Computed values

formula & case & method & remark & Bader charge on O in the ground state [e] & atoms-in-molecules (AIM) charge on O with the core vacancy present and its charge counted [e] \\
\hline
(101) face of alpha-cristobalite SiO2 carrying 4.9 hydroxyls per square nanometre as single silanols & surface O atom (bonded to H and Si, and to Hf of the adsorbate; 0.2 Å below the adsorbate-free surface's top heavy atom) beside the adsorbed product of the step O-Hf(MeCp)2(OMe)* + O3 → O-Hf(MeCp)(OMe)(MeCpO3)* (earlier: Hf(MeCp)2Me(OMe) binds at O-H and loses Me as CH4), surface coverage 0.61 nm⁻² & r²SCAN on r²SCAN+rVV10 geometries & the product may have lower forms & -1.45 & -0.89 \\